Computed values

Crystal & System & Theory & Result \\
\hline
product complex of the gas-phase ligand exchange Rh(CH2CHCH2)3 + SiH3N(CH3)2 → Rh(CH2CHCH2)2(N(CH3)2) + SiH3CH2CHCH2 & multiplicity = 1 & ωB97X-D3(BJ) & Rh–C distance (bond broken in the reaction) 2.31 angstrom; bond order (Mayer) of the Rh–C bond broken on going from reactants to products 0.88; Si–N distance (bond broken in the reaction) 2.25 angstrom; bond order (Mayer) of the Si–N bond broken on going from reactants to products 0.37; separation of the rhodium and nitrogen atoms between which the reaction forms a bond 2.18 angstrom; Mayer bond order (MBO) of the Rh–N bond created during the reaction 0.40 \\
gas-phase ligand exchange Rh(acac)(cod) + Al(CH3)3 → Rh(CH3)(cod) + Al(acac)(CH3)2 & acac: acetylacetonate, cod: 1,5-cyclooctadiene & ωB97X-D3(BJ) & Rh-C distance (new bond, first product) 2.03 angstrom; Mayer bond order (MBO) of the newly formed Rh–C bond in the first product 0.95; Hirshfeld partial charge on the Rh atom of the first product 0.34 e; new Al–O bond length in the second product 1.85 angstrom; Mayer bond order (MBO) of the newly formed Al–O bond in the second product 1.34; net charge on Al in the second product from Hirshfeld population analysis 0.50 e \\
gas-phase ligand exchange between Rh(CH2CHCH2)3 and SiH(CH3)3 to form RhH(CH2CHCH2)2 and Si(CH2CHCH2)(CH3)3 & - & ωB97X-D3(BJ) & length of the reacting Rh–C bond in the first reactant 2.13 angstrom; Mayer bond index for the Rh-C bond that reacts in the first reactant 1.77; q_Hirshfeld(Rh) in the first reactant 0.39 e; R_Si–H (reacting bond in reactant 2) 1.49 angstrom; Si–H Mayer bond order in the second reactant (reacting bond) 0.94; Hirshfeld charge of the silicon atom in the second reactant 0.36 e \\
product complex in the Rh(SiH3)(CO)2 + CH3CHCH2 silylation channel of the gas-phase Rh(CH2CHCH2)(CO)2 + SiH4 reaction & multiplicity = 1 & ωB97X-D3(BJ) & Rh–C distance (bond broken in the reaction) 2.29 angstrom; bond order (Mayer) of the Rh–C bond broken on going from reactants to products 0.93; H–Si distance (bond broken in the reaction) 4.77 angstrom; bond order (Mayer) of the H–Si bond broken on going from reactants to products 0.00; separation of the rhodium and silicon atoms between which the reaction forms a bond 2.37 angstrom; Mayer bond order (MBO) of the Rh–Si bond created during the reaction 0.78 \\
the gas-phase ligand exchange Rh(CH2CHCH2)3 + AlI3 → Rh(CH2CHCH2)2I + Al(CH2CHCH2)I2 & - & ωB97X-D3(BJ) & length of the reacting Rh–C bond in the first reactant 2.13 angstrom; Mayer bond index for the Rh-C bond that reacts in the first reactant 1.77; q_Hirshfeld(Rh) in the first reactant 0.39 e; R_Al–I (reacting bond in reactant 2) 2.43 angstrom; Al–I Mayer bond order in the second reactant (reacting bond) 1.29; Hirshfeld charge of the aluminum atom in the second reactant 0.35 e \\
transition state of the gas-phase silylation Rh(C2H4)2Cp + SiH4 → Rh(C2H4)2(SiH3) + CpH & S = 0 pathway, step 2 of 2 & ωB97X-D3(BJ) & Rh–C distance (bond broken in the reaction) 2.27 angstrom; bond order (Mayer) of the Rh–C bond broken on going from reactants to products 0.80; H–Si distance (bond broken in the reaction) 2.84 angstrom; bond order (Mayer) of the H–Si bond broken on going from reactants to products 0.00; separation of the rhodium and silicon atoms between which the reaction forms a bond 2.24 angstrom; Mayer bond order (MBO) of the Rh–Si bond created during the reaction 1.07 \\
gas-phase ligand exchange between Rh(CH2CHCH2)(CO)2 and AlH3 to form RhH(CO)2 and AlH2(CH2CHCH2) & - & ωB97X-D3(BJ) & length of the reacting Rh–C bond in the first reactant 2.17 angstrom; Mayer bond index for the Rh-C bond that reacts in the first reactant 1.51; q_Hirshfeld(Rh) in the first reactant 0.16 e; R_Al–H (reacting bond in reactant 2) 1.59 angstrom; Al–H Mayer bond order in the second reactant (reacting bond) 0.95; Hirshfeld charge of the aluminum atom in the second reactant 0.49 e \\
gaseous Rh(CO)2(NO)⁻ & doublet, anion of: dicarbonyl(nitrosyl)rhodium & ωB97X-D3(BJ) & distance between the central Rh atom and a coordinating C atom 1.868 angstrom; r(Rh-N) 1.859 angstrom; θ(C–Rh–C) 97 deg; C-Rh-N bond angle 131 deg \\
TS of the ligand exchange Rh(CH2CHCH2)(CO)2(g) + Al(CH3)3(g) → Rh(CH3)(CO)2(g) + Al(CH2CHCH2)(CH3)2(g) & S = 0 pathway, step 1 of 2 & ωB97X-D3(BJ) & Rh–C distance (bond broken in the reaction) 2.18 angstrom; bond order (Mayer) of the Rh–C bond broken on going from reactants to products 1.28; Al–C distance (bond broken in the reaction) 2.13 angstrom; bond order (Mayer) of the Al–C bond broken on going from reactants to products 0.58; separation of the rhodium and carbon atoms between which the reaction forms a bond 2.30 angstrom; Mayer bond order (MBO) of the Rh–C bond created during the reaction 0.52 \\
the transition state of the gas-phase protolysis Rh(EtCp)(CO)2 + HI → RhI(CO)2 + EtCpH & singlet path; EtCpH: 1-ethylcyclopentadiene & ωB97X-D3(BJ) & breaking Rh–C bond length 2.22 angstrom; Mayer bond order of the breaking Rh–C bond 1.65; breaking H–I bond length 2.02 angstrom; Mayer bond order of the breaking H–I bond 0.49; bond-forming Rh···I distance 3.68 angstrom; Mayer bond order of the forming Rh-I bond 0.11 \\
gas-phase conversion of Rh(CH2CHCH2)(CO)2 to RhCl(CO)2 via protonolysis by HCl with release of CH3CHCH2 & - & ωB97X-D3(BJ) & length of the reacting Rh–C bond in the first reactant 2.17 angstrom; Mayer bond index for the Rh-C bond that reacts in the first reactant 1.51; q_Hirshfeld(Rh) in the first reactant 0.16 e; R_H–Cl (reacting bond in reactant 2) 1.28 angstrom; H–Cl Mayer bond order in the second reactant (reacting bond) 0.99 \\